First-principles data

Q: What does HSE06-D3//r2SCAN+rVV10 give for Sn(NMe2)4 adsorbed on hydroxylated anatase TiO2(001), with 4.7 terminal OH per nm² (non-dissociative adsorption, θ = 0.78 nm⁻²) (remark: not checked against measurements; the real surface's reconstruction is left out)?
A: The adsorption energy, defined as E(adsorbate/surface) − E(surface) − E(free adsorbate) is -1.70 eV.

Q: What does ωB97M-V//r2SCAN+rVV10 give for adsorbed SiF<sub>4</sub> on alpha-quartz SiO<sub>2</sub>(0001), 9.7 geminal SiOH/nm² (non-dissociative adsorption, θ = 0.70 nm⁻²) (remark: the same calculation in r2SCAN+rVV10 missed its lab check)?
A: The adsorption energy, defined as E(adsorbate/surface) − E(surface) − E(free adsorbate) is -0.31 eV.

Task: estimate the RPBE-D3//r2SCAN+rVV10 result for acetylacetone (enol) adsorbed on fluorinated rutile SnO2(110), with 4.7 terminal F and 4.7 bridging F per nm² (non-dissociative adsorption, θ = 0.78 nm⁻²) (remark: not checked against measurements; depends on the slab's thickness).
Answer: adsorption energy, defined as E(adsorbate/surface) − E(surface) − E(free adsorbate) -0.55 eV

Q: What does r2SCAN+rVV10//rev-vdW-DF2 give for Co(0001) with adsorbed CH<sub>3</sub>F (remark: the same calculation in rev-vdW-DF2 missed its lab check)?
A: The energy of adsorption (negative = exothermic) is -0.32 eV and the energy of formation from CH<sub>4</sub>(g), HF(g) and H<sub>2</sub>(g) is 0.88 eV.

Task: estimate the RPBE//rev-vdW-DF2 result for Ir(111) with adsorbed (CH<sub>3</sub>)<sub>3</sub>CNH<sub>2</sub> (remark: the same calculation in rev-vdW-DF2 missed its lab check).
Answer: energy of adsorption (negative = exothermic) -0.43 eV and energy of formation from CH<sub>4</sub>(g), NH<sub>3</sub>(g) and H<sub>2</sub>(g) 2.90 eV

Task: estimate the RPBE-D3//r2SCAN+rVV10 result for NbCl<sub>5</sub>-adsorbed hydroxylated m-ZrO<sub>2</sub> (-111) surface, 4.5 bridging OH groups/nm² (non-dissociative adsorption, θ = 0.75 nm⁻²) (remark: not checked against measurements; a bond of the surface opens).
Answer: adsorption energy, defined as E(adsorbate/surface) − E(surface) − E(free adsorbate) -2.48 eV

Q: What does rev-vdW-DF2//r2SCAN+rVV10 give for CO<sub>2</sub> adsorbed on OH-terminated 4H-SiC(0001), with one OH on each top Si atom (non-dissociative adsorption, θ = 1.02 nm⁻²) (remark: not checked against measurements; an idealized termination)?
A: The adsorption energy, defined as E(adsorbate/surface) − E(surface) − E(free adsorbate) is -0.18 eV.

Q: What does CCSD(T)-corrected RPA+rSE//r2SCAN+rVV10 give for dimethylaluminum chloride on Si(100)(2×1) with one F on every dimer atom (non-dissociative adsorption, θ = 0.85 nm⁻²) (remark: not checked against measurements; counts from the monomer, though the vapour can be largely dimers; at best metastable, as a reacted form is lower in r2SCAN+rVV10)?
A: The adsorption energy, defined as E(adsorbate/surface) − E(surface) − E(free adsorbate) is -0.87 eV.

Task: estimate the rev-vdW-DF2 result for EtSH adsorbed on W(110), with half a layer of O in threefold hollows (2×1) (non-dissociative adsorption, θ = 0.88 nm⁻²) (remark: not checked against measurements; at best metastable, as a reacted form is lower in r2SCAN+rVV10).
Answer: adsorption energy, defined as E(adsorbate/surface) − E(surface) − E(free adsorbate) -1.10 eV

Task: estimate the optB88-vdW//rev-vdW-DF2 result for CH<sub>3</sub>C(CH<sub>2</sub>)CH<sub>3</sub> adsorbate on TaSi<sub>2</sub>(10-12), Si-terminated (remark: the same calculation in rev-vdW-DF2 missed its lab check).
Answer: energy of adsorption (negative = exothermic) -0.91 eV and formation energy relative to CH<sub>4</sub>(g) and H<sub>2</sub>(g) 2.36 eV

Q: What does RPBE-D3//r2SCAN+rVV10 give for Cl<sub>2</sub> on monoclinic HfO<sub>2</sub>(001) after fluorination to 7.6 bridging F per square nanometre (non-dissociative adsorption, θ = 0.95 nm⁻²) (remark: not checked against measurements; one of several forms of this termination; the surface is metastable, as it has a lower form)?
A: The adsorption energy, defined as E(adsorbate/surface) − E(surface) − E(free adsorbate) is -0.39 eV.

Q: What does RPBE//rev-vdW-DF2 give for Ru(cymene)(chd) adsorbed on Ru(0001) (chd: 1,3-cyclohexadiene, cymene: p-cymene) (remark: the same calculation in rev-vdW-DF2 missed its lab check)?
A: The energy of adsorption (negative = exothermic) is 1.03 eV and the energy of formation from Ru(s), CH<sub>4</sub>(g) and H<sub>2</sub>(g) is 19.37 eV.

Q: What does ωB97M-V//r2SCAN+rVV10 give for MeOH adsorbed on fluorinated β-Ga2O3(010), with 2.9 terminal F and 8.7 bridging F per nm² (coverage 0.73 per nm², intact) (remark: not checked against measurements; the surface is metastable, as it has a lower form)?
A: The adsorption energy, defined as E(adsorbate/surface) − E(surface) − E(free adsorbate) is -1.77 eV.

Q: What does RPBE//rev-vdW-DF2 give for H<sub>2</sub> on CsCl-type RuSi(110) terminated by both Ru and Si (remark: the same calculation in rev-vdW-DF2 missed its lab check)?
A: The energy of adsorption (negative = exothermic) is -0.13 eV.

Task: estimate the RPA@PBEsol//r2SCAN+rVV10 result for In(CH3)3 adsorbate on the bare Cu(111) surface (non-dissociative adsorption, θ = 1.14 nm⁻²) (remark: not checked against measurements; at best metastable, as a reacted form is lower in r2SCAN+rVV10).
Answer: adsorption energy, defined as E(adsorbate/surface) − E(surface) − E(free adsorbate) -0.65 eV

Q: What does ωB97M-V//r2SCAN+rVV10 give for SiMe3Cl adsorbed on fluorinated bixbyite In2O3(111), with 3.4 bridging F per nm² (coverage 0.56 per nm², intact) (remark: not checked against measurements; at best metastable, as a reacted form is lower in r2SCAN+rVV10)?
A: The adsorption energy, defined as E(adsorbate/surface) − E(surface) − E(free adsorbate) is -0.95 eV.

Task: estimate the optB88-vdW//rev-vdW-DF2 result for MoCl5 adsorbed on Mo(110) precovered with 5.3 Cl per nm² (1.12 nm² cell) (remark: the same calculation in rev-vdW-DF2 missed its lab check on clean surfaces; the layer rearranges into a higher form than its reference, and a lower one may exist; it may split as it lands).
Answer: energy of adsorption (negative = exothermic) -4.45 eV

Task: estimate the HSE06-D3//r2SCAN+rVV10 result for aniline adsorbed on hydroxylated wurtzite ZnO(0001), with 5.6 bridging OH per nm² (non-dissociative adsorption, θ = 0.92 nm⁻²) (remark: not checked against measurements; the slab has an unscreened polarization field; a bond of the surface opens).
Answer: adsorption energy, defined as E(adsorbate/surface) − E(surface) − E(free adsorbate) -1.70 eV

Q: What does RPBE//rev-vdW-DF2 give for adsorbed SiI<sub>2</sub> on Ni–Si-terminated NiSi(010) (lattice constants ordered b < a < c) (remark: the same calculation in rev-vdW-DF2 missed its lab check)?
A: The energy of adsorption (negative = exothermic) is -2.07 eV and the energy of formation from HI(g), SiH<sub>4</sub>(g) and H<sub>2</sub>(g) is -2.10 eV.

Q: What does optB88-vdW//rev-vdW-DF2 give for SiClI<sub>3</sub> adsorbed at the Si-terminated (011) face of MnP-structured RhSi, with axes b < a < c (remark: the same calculation in rev-vdW-DF2 missed its lab check; some starts fell apart, so it may be short-lived)?
A: The energy of adsorption (negative = exothermic) is -1.04 eV and the ΔE<sub>form</sub> (ref. HCl(g), SiH<sub>4</sub>(g), HI(g), H<sub>2</sub>(g)) is -3.88 eV.

Q: What does RPBE//rev-vdW-DF2 give for CH<sub>3</sub>CH<sub>2</sub>CH<sub>3</sub> on Si-terminated C54-TiSi<sub>2</sub>(111) (remark: the same calculation in rev-vdW-DF2 missed its lab check)?
A: The energy of adsorption (negative = exothermic) is 0.16 eV and the formation energy relative to CH<sub>4</sub>(g) and H<sub>2</sub>(g) is 1.76 eV.

Task: estimate the r2SCAN+rVV10 result for atomic fluorine adsorbed on the Ge(100)-(2×1) surface with one SH and one H per dimer, all SH groups on the same side of the dimer row (0.78 adsorbates per nm²) (remark: not checked against measurements; a bond of the surface opens).
Answer: adsorption energy, defined as E(adsorbate/surface) − E(surface) − E(free adsorbate) -3.44 eV and adsorption energy using one-half the total energy of free F<sub>2</sub> as the zero -2.57 eV

Task: estimate the rev-vdW-DF2//r2SCAN+rVV10 result for OH adsorbed on bare β-Si3N4(0001) (coverage 0.67 per nm², intact) (remark: not checked against measurements; the surface is metastable, as it has a lower form).
Answer: adsorption energy, defined as E(adsorbate/surface) − E(surface) − E(free adsorbate) -4.44 eV

Q: What does HSE06-D3//r2SCAN+rVV10 give for HCl on the (111) face of fluorinated bixbyite Y<sub>2</sub>O<sub>3</sub> with 3.1 bridging F/nm² (non-dissociative adsorption, θ = 0.52 nm⁻²) (remark: not checked against measurements; at best metastable, as a reacted form is lower in r2SCAN+rVV10)?
A: The adsorption energy, defined as E(adsorbate/surface) − E(surface) − E(free adsorbate) is -0.43 eV.